Calculated properties

HSE06-D3(BJ)//r2SCAN+rVV10 with a CCSD(T) cluster correction run on chlorine-covered silicon (111) surface, reaction SiH4(g) + Cl* → H* + SiH3Cl(g) (exchange with a surface group; the two bonds swap partners) at a surface Si atom, cell cross-section 1.15 nm² parallel to the surface (remark: not checked against measurements) finished: activation energy from the adsorbed state = 2.29 eV, ΔE‡ measured from the infinitely separated reactants = 2.13 eV, reverse activation energy from the adsorbed products = 2.43 eV, max(E_j − E_i) over all states i and later states j of the reaction path, including the desorbed state = 2.29 eV
HSE06-D3(BJ)//r2SCAN+rVV10 run on α-cristobalite SiO₂(101) with 4.9 single Si-OH groups per nm², reaction O-SiH2I* + H2O + H2O → O-SiH2(OH)* + HI + H2O (co-reactant's ligand exchange; following O-H* + SiH2I2 → O-SiH2I* + HI; the grafted Si is bonded to one O of the surface), cell cross-section 1.63 nm² parallel to the surface (remark: r2SCAN+rVV10 missed its lab check on barriers; a higher saddle may lie on the way) finished: activation energy from an intermediate = 0.75 eV, ΔE‡ measured from the infinitely separated reactants = -0.62 eV, E_b,rev from an intermediate state = 0.84 eV, max(E_j − E_i) over all states i and later states j of the reaction path, including the desorbed state = 1.54 eV